Crystal, Space group, System, Functional, Remark, Result, experiment
ordered InSe0.5S0.5, P-6m2, -, PET-OMat-S+D3(BJ) (machine-learned potential), -, elastic constant C44 10.40 GPa; Poisson's ratio (Hill average) 0.278, -
CuZr, Pm-3m, -, PET-OMat-S (machine-learned potential), -, formation energy -0.12 eV per atom, -
HfSiO4, Cmmm, "-3% biaxial strain in the (001) plane, other dimensions held", GW (G0W0@PBE), -, calculated band gap 4.05 eV, unstrained HfSiO4 (amorphous): band gap 6.0 eV
lithium calcium iodide (Li2CaI4), P-42m, -, PET-OMAD-S (machine-learned potential), -, lowest optical phonon at the zone centre (negative if imaginary) 28.29 cm⁻¹, -
KCd4As3, R-3m, -, r2SCAN+D3(BJ)-ATM, doubtful: it includes the strain energy of another functional's geometry, formation energy -0.34 eV per atom, -
CrO3, Ama2, "+3% uniaxial strain along [100], other dimensions held", LDA, doubtful, electron effective mass 4.44 electron masses, -
SnP3, R-3m, at 2 GPa, AM05, -, density of states within about 0.2 eV of the Fermi level 0.226 states/eV per atom, -
PbSi4Ge5, I-4m2, +2% equibiaxial strain in (001), r2SCAN, -, lattice constant a 4.091 Å; lattice constant c 28.27 Å; density 4.793 g/cm³; mean distance to the nearest neighbour 2.464 Å; shortest distance from Si to its first shell of neighbours 2.434 Å; longest distance from Si to its first shell of neighbours 2.451 Å, -
TiSiO4, P321, -, r2SCAN, doubtful, hole mass (harmonic mean over directions) 2.321 m_e, -
KNaVF5, Cmcm, -, PBE+U, -, largest spin moment on one atom 1.890 μB, -
InAl2N3, P3m1, +2% uniaxial strain along [11-20], PET-OMat-S (machine-learned potential), -, volume 12.5 Å³ per atom, -
Co3Ge2S2, R-3m, +2.4% strain applied along the [0001] axis, PET-OMat-S (machine-learned potential), -, "energy relative to the unstrained cell 4.119 meV/atom; uniaxial stress, positive in tension 3.877 GPa", -
InGaAs2, P3m1, +1.5% biaxial strain in the (11-20) plane, PET-MAD-S 1.6 (machine-learned potential), -, "energy relative to the unstrained cell 4.300 meV/atom; mean in-plane stress, positive in tension 1.762 GPa", -
Zn6S2Se3Te, P3m1, -, PBEsol, doubtful: the gap is so narrow that the bands may be inverted, electron effective mass 0.11 electron masses, -
ordered SnS1.6Se0.4, P-3m1, -, r2SCAN+rVV10, -, calculated smallest direct gap 1.493 eV, -
CaHfO2S, P4/mmm, -, PBE0@PBE, -, calculated smallest direct gap 4.936 eV, -
ordered W0.25Mo0.75Te2, Pmm2, +1.6% equibiaxial strain in (010), GW (G0W0@PBE), "doubtful: the step to a band edge, which was taken from another method's bands, may not hold here", calculated band gap 0.97 eV, -
ordered Cd0.5Hg0.5Te, P-4m2, +2% equibiaxial strain in (100), PBEsol, -, calculated band gap 0.00 eV, -
ordered In0.5Al0.5P0.5Sb0.5, R3m, +2% equibiaxial strain in (0001), r2SCAN, -, lattice constant a 4.362 Å; lattice constant c 20.61 Å; density 4.319 g/cm³; mean distance to the nearest neighbour 2.508 Å; shortest distance from P to its first shell of neighbours 2.360 Å; longest distance from P to its first shell of neighbours 2.638 Å, -
trigonal Te, -, at 2 gigapascals, PBE+D3(BJ), -, lattice constant a 4.205 Å; lattice constant c 5.973 Å; density 6.951 g/cm³; mean distance to the nearest neighbour 2.922 Å; shortest distance from Te to its first shell of neighbours 2.922 Å; longest distance from Te to its first shell of neighbours 2.922 Å, "Te (P3121) at ambient pressure: a = 4.45, c = 5.93 Å (298 K); Te (hexagonal-rhombohedral, P3121) at ambient pressure: density 6.24 g/cm³ (293 K)"
MnRhPd4, Pnma, -, PBE, -, largest spin moment on one atom 3.750 μB, -
Si4CSn3, Pm, -, r2SCAN, -, shortest distance from Sn to its first shell of neighbours 2.276 Å; longest distance from Sn to its first shell of neighbours 2.771 Å, -
isoferroplatinum (FePt3), -, -, PBEsol, not the ground state, magnetic moment 1.08 μB per atom, "FePt3 (disordered fcc, Fm-3m): saturation moment per atom 1 μB (disordered by cold working, low temperature)"
ordered AlAs0.5Sb0.5, P-4m2, -, LDA, -, shear modulus (Hill average) 36.80 GPa; Young's modulus (Hill average) 92.67 GPa; elastic constant C11 120.3 GPa; elastic constant C12 25.19 GPa; elastic constant C13 46.98 GPa, -